Calculated properties

Formula & Symmetry & Case & Functional & Remark & Result \\
\hline
anatase (titania) & - & Cu$_{Ti}$, charge -1, spin 1, about D2d symmetry, nucleus: O with 2 Ti at 1.90 to 1.91 Å and 1 Cu at 1.99 Å, 1.99 Å from the atom with the most spin, mean of 2 alike & HSE06 hybrid DFT & - & a$_{iso}$(¹⁷O) -25.6 MHz; uniaxial hyperfine constant b of the oxygen-17 nucleus (A∥ = a + 2b) -14.8 MHz; C$_{Q}$(¹⁷O) 3.39 MHz; electric field gradient asymmetry parameter 0.86; net spin within the atom's Voronoi cell 0.174 electrons; spin-up minus spin-down s occupation in the atom's PAW sphere 0.007 electrons \\
otherwise H-covered 4H-SiC(0001) with bilayer steps & - & reaction H(g) + NH2* → NH* + H2(g) (abstraction by a radical) at a surface C atom at a step's edge, a neighbouring C bears H, 2.62 nm² cell & r2SCAN+rVV10 & not checked against measurements & overall reaction energy, from separated reactants to separated products -0.67 eV \\
bare alpha-Al$_{2}$O$_{3}$ (0001) & - & Al atom (bonded to O and 2 C, and to 3 O of the surface) of intact adsorbed AlMe2(OiPr), adsorbate coverage of 0.73 per nm² & PBEsol ΔSCF on r2SCAN+rVV10 geometries & its lab check passed, but had no case like this; at best metastable, as a reacted form is lower & ΔBE(Al 2p3/2) vs. the substrate peak 1.20 eV \\
ZrO2 & P42/nmc & Pd on Zr's site & r2SCAN with HSE06 band edges & a further charge may be stable & most positive stable charge state 6 e; q$_{min}$ (lowest stable charge state) -4 e \\
amorphous indium gallium zinc oxide with an atomic ratio of In:Ga:Zn = 2:1:1 & - & Ga atom (bonded to 4 O at 1.80 to 1.96 Å), quenched sample no. 2, free of defects & r2SCAN with semicore states & such values missed their lab check; a learned potential made the glass & C_Q(⁷¹Ga) 23.0 MHz \\
bare W(110) & - & reaction Mo(MeCp)(CO)2(NO) → O* + C8H7MoNO2* (Mo(MeCp)(CO)2(NO) = dicarbonyl(methylcyclopentadienyl)(nitrosyl)molybdenum) at a full inhibitor layer of bis(dimethylamino)dimethylsilane (bound by SiMe2(NMe2)2 → SiC4H12N* + C2H6N*; 1.3 per nm²), 1.48 nm² cell, gas at 10 Pa & transition-state theory on rev-vdW-DF2//r2SCAN+rVV10 & not checked against measurements; an unconfirmed saddle; the inhibitors move aside, over an unknown barrier; with estimated vibrations & log10 of the probability of reaction per gas-surface collision at 250 °C -6.2 \\
single-layer Ga$_{2}$S$_{3}$ with an α-In$_{2}$Se$_{3}$-type structure & - & +4% equibiaxial strain, relaxation seeded with a polar structure, top/bottom metal coordination 6/4 & HSE06 on r2SCAN+rVV10 geometries & not checked against measurements & valence band edge relative to the vacuum level above the top surface (at 0.36 of the distance from Γ to M) -7.705 eV; Γ-valley conduction band edge E$_{c}$ relative to the vacuum level on the upper side -5.358 eV \\
NiSi(010) (clean surface, Pnma indexing, b = shortest axis) & - & surface Si atom (bonded to 4 Ni, and to S of the adsorbate; level with the adsorbate-free surface's top heavy atom) beside reacted EtSH (split into C2H5S (on Si) and H (on Si)), adsorbate coverage of 0.89 per nm² & r2SCAN ΔSCF on r2SCAN+rVV10 geometries & its lab check passed, but had no case like this; the thin slab distorts; the surface is metastable, as it has a lower form; other products may be lower & Si 2p3/2 BE (vs. E$_{F}$, one-point calibration to experiment) 99.45 eV; ΔBE(Si 2p3/2) vs. the substrate peak -0.11 eV; initial-state Si 2p3/2 chemical shift referenced to the substrate signal 0.00 eV; final-state component of the Si 2p3/2 CLS (referenced to the substrate line) -0.11 eV \\
amorphous SiO$_{2}$ with Si-bound CH$_{3}$ groups at an areal density of 4.1 nm⁻² & - & reaction MoOCl4 → MoOCl4* (with its Mo=O added across a bond of the surface's Si, which opens), surface cell area 1.45 nm² & rev-vdW-DF2//r2SCAN+rVV10 & not checked against measurements; may include the release of crowding strain; one patch of a glass that a learned potential made; the slab may have a lower form & reaction energy before product desorption, relative to the separated reactants 0.45 eV \\
germanium (Ge) & - & Zn$_{i}$, in the lowest-lying minimum on its diffusion path & r2SCAN meta-GGA & this method missed its lab check & one third of the trace of the isotropic elastic dipole tensor, Tr(P)/3, in the +2 charge state with the Fermi energy at the valence-band edge (positive if the defect expands the lattice) 7.8 eV \\
amorphous InGaZnO4 (cooled at 270 K/ps) & - & In atom (bonded to 5 O at 2.02 to 2.46 Å), defect-free, quenched sample 4 & LAK on r2SCAN geometries & such values missed their lab check, which had only other elements; a learned potential made the glass & nuclear quadrupole interaction constant C_Q(¹¹⁵In) 310 MHz \\
gas-phase reaction SiMe3Cl + HF → SiMe3F + HCl & - & - & ωB97M-V//PBE0-D3(BJ) & - & reaction enthalpy ΔH$_{r}$ at T = 298 K -39.3 kJ/mol; free energy change ΔG for the reaction at 298 K, 1 bar -40 kJ/mol; free energy change ΔG for the reaction at 500 K, 1 bar -41 kJ/mol; free energy change ΔG for the reaction at 700 K, 1 bar -41 kJ/mol \\
Al3Sc & Pm-3m & free-standing 1.89 nm thick (111) film, 8 atomic layers, with 3.5 F atoms/nm² adsorbed in an ordered layer on the top face & r2SCAN meta-GGA & - & density of states at the Fermi energy per conductor atom 0.333 states/(eV atom) \\
the reaction AlH2(Cp)* → AlH2* + (Cp)* on Al-terminated γ-TiAl(110) & - & - & optB88-vdW//rev-vdW-DF2 & the same calculation in rev-vdW-DF2 missed its lab check; a bond is so stretched that an adsorbate may be little more than its pieces & reaction barrier measured from the adsorbed reactant 0.72 eV \\
CHCNC on the Al/Ir-terminated (110) surface of IrAl & - & - & optB88-vdW//rev-vdW-DF2 & the same calculation in rev-vdW-DF2 missed its lab check & formation energy taking CH$_{4}$(g), NH$_{3}$(g) and H$_{2}$(g) as reference states 5.44 eV \\
reaction Rh(Me-amd)* + O* → Rh(CH3NC(CH3)NCH2)* + OH* on Rh(111) & - & Me-amd: N,N'-dimethylacetamidinate & harmonic transition-state theory on r2SCAN+rVV10//rev-vdW-DF2 & the same calculation in rev-vdW-DF2 missed its lab check on barriers; the slab's lower magnetic state isn't used & log10 of the forward rate constant in s⁻¹ at 200 °C, per site at unit coverages 2.2; log10 of the forward rate constant in s⁻¹ at 300 °C, per site at unit coverages 3.8; log10 of the forward rate constant in s⁻¹ at 400 °C, per site at unit coverages 5.0; log10 of the site-normalized backward rate constant in s⁻¹ at unit coverages, 300 °C 2.3 \\
bare Ru(0001) & - & HfCl4 adsorbed on a full inhibitor layer of 1,3-dimethylimidazol-2-ylidene (bound by IMe → C5H7N2* + ½ H2; 3.8 per nm²), less one molecule per cell,, 1.57 nm² cell, gas at 10 Pa & transition-state theory on rev-vdW-DF2//r2SCAN+rVV10 & not checked against measurements; with estimated vibrations & lg θ$_{eq}$ for molecular adsorption at 250 °C, with no reactions considered -4.5 \\
(10-10) face of AlN whose topmost Al atoms each carry one NH$_{2}$ and whose topmost N atoms each carry one H & - & band of the Mo-O stretch of O bonded to Mo (mixed with the bend of NH bonded to Al and Mo; the higher in wavenumber of 2 such; one mode per cell) at the reacting site after the step N-H* + MoO2Cl2 → N-MoO2Cl* + HCl, 0.9 nm² surface cell & r2SCAN+rVV10 & not checked against measurements; the product may have lower forms & IR band intensity per simulation cell (electric field along the surface normal) 4.2 km/mol \\
free pair of neutral aluminum and iron atoms & - & most stable electronic state found & scalar-relativistic r2SCAN & - & energy of the next electron configuration found above the lowest at 2.2 Å separation 0.37 eV \\
free-standing (111) slab of polar orthorhombic (Pca21) Hf$_{0.5}$Zr$_{0.5}$O$_{2}$ with 8 cation layers & - & spontaneous polarization along c, Hf/Zr/Hf/Zr plane sequence, bare slab & one-shot HSE06 on r2SCAN+rVV10 orbitals and geometries & this method missed its lab check; the k-mesh can miss a band edge & ionization energy from the bulk VBM at the positive polar surface 6.50 eV; ionization energy (IE) from the bulk VBM at the face with negative polarization charge 9.61 eV \\
gaseous MoMeCl4 & - & name: tetrachloro(methyl)molybdenum & ωB97M-V without VV10//ωB97X-D3(BJ) & not checked against measurements & isotropic static electronic polarizability 17.8 Å3 \\
the gas-phase dissociation SeO2Cl2 → SeOCl2 + O & - & - & r2SCAN-D4//ωB97X-D3(BJ) & not checked against measurements & BDE(0 K) 2.30 eV \\
reaction TiCl* → Ti* + Cl* on Si-terminated TiSi(210) (axes b < c < a) & - & - & rev-vdW-DF2 & this method puts whole depositions too far uphill & ΔE$_{r}$ (each adsorbed species calculated separately) 1.06 eV \\
amorphous indium gallium zinc oxide with an atomic ratio of In:Ga:Zn = 5:1:6 & - & Zn atom (bonded to 5 O at 1.94 to 2.25 Å), quenched sample no. 1, free of defects & HSE06 on r2SCAN geometries & such values missed their lab check; a learned potential made the glass & C_Q(⁶⁷Zn) 13.5 MHz \\
indium gallium oxide (amorphous, 2 In per 1 Ga) & - & Ga atom (bonded to 4 O; 3.76 Å from the defect) at interstitial H (charge -1; as H on metal; nearest metals Ga at 1.8 Å, In at 1.8 Å, In at 2.9 Å, Ga at 3.0 Å and Ga at 3.3 Å) & HSE06 on r2SCAN geometries & such values missed their lab check; a learned potential made the glass; usually not the lowest form at this charge & C_Q(⁷¹Ga) 16.9 MHz \\
alpha-aluminum trifluoride & R-3c & Cu$_{Al}$ & DD-RSH-CAM & this charge state isn't settled & shortest Cu–F separation, defect charge -1 1.89 Å; off-center displacement of Cu (charge state -1) 0.00 Å; shortest Cu–F separation, defect charge -2 2.07 Å; off-center displacement of Cu (charge state -2) 0.00 Å \\
amorphous silicon oxycarbide with 9% C and no H (modelled as Si42C10O64) & - & reaction Si-O + H2 → Si-H + H-O of one molecule with one Si-O bond, at one 1.61 Å bond picked as typical, with the attacked Si bonded to 4 O, and the leaving O to 2 Si at an angle of 129° to the bond & PBE0-D3(BJ) on r2SCAN+rVV10 geometries & the glass is a bond-switching model; the attacked bond doesn't fully break & theoretical Γ-point band gap of the cell at the transition state 6.85 eV; theoretical HOMO–LUMO gap of the product cell at Γ 6.82 eV \\
gas-phase reaction Hf(vinyl)4 → HfH(vinyl)3 + C2H2 & - & - & transition-state theory on CCSD(T)//ωB97M-V & not checked against measurements; the saddle lies below the separated products & log10 of the HPL rate constant k∞ in s⁻¹ at 200 °C -6.3; log10 of the HPL rate constant k∞ in s⁻¹ at 300 °C -2.8; log10 of the HPL rate constant k∞ in s⁻¹ at 400 °C -0.4 \\
fcc cesium & - & r2SCAN-optimized geometry & r2SCAN + Boltzmann transport with a constant mean free path & not checked against measurements & orbital contribution to the transverse MR ratio (3-axis avg., B·λ = 100 T·nm) 0.022 %; orbital contribution to the transverse MR ratio (3-axis avg., B·λ = 1000 T·nm) 0.58 %; longitudinal orbital magnetoresistance Δρ/ρ at Bℓ = 100 T nm, averaged over three axes 0.026 %; longitudinal orbital magnetoresistance Δρ/ρ at Bℓ = 1000 T nm, averaged over three axes 0.65 % \\
bare molybdenum(110) & - & Mo(CO)6 adsorbed on a full inhibitor layer of benzenethiol (bound by PhSH → C6H5* + S* + ½ H2; 2.0 per nm²), surface cell area 1.54 nm² & transition-state theory on r2SCAN+rVV10 & not checked against measurements; with estimated vibrations & Arrhenius E$_{des}$ for intact molecular desorption at 250 °C 0.40 eV; log10 of the prefactor of molecular desorption in s⁻¹ at 250 °C 16.4; common logarithm of k$_{des}$ in s⁻¹ for the molecularly adsorbed species leaving intact at 150 °C 11.6; common logarithm of k$_{des}$ in s⁻¹ for the molecularly adsorbed species leaving intact at 250 °C 12.6 \\
In2O3 (Ia-3) with Ta on 3.12% of the In sites (9.5×10²⁰ cm⁻³) & - & periodic array of neutral dopants, site beside 6 O, at the undoped r2SCAN lattice, site symmetry 2, no spin-orbit coupling & r2SCAN meta-GGA & the same calculation in HSE06 missed its lab check; another form is close in energy, and other methods may prefer it & theoretical doping-induced band gap change between the host-like band edges 0.057 eV \\
substitutional As on one Si site 4.2 Å below the Si-terminated TaSi$_{2}$(10-12) surface & - & - & RPBE on rescaled rev-vdW-DF2 geometries & the same calculation in rev-vdW-DF2 missed its lab check on pure metals & substitution energy E$_{sub}$ with AsH$_{3}$ gas minus 3/2 H$_{2}$ as the As reservoir and solid Si as the Si reservoir 0.20 eV \\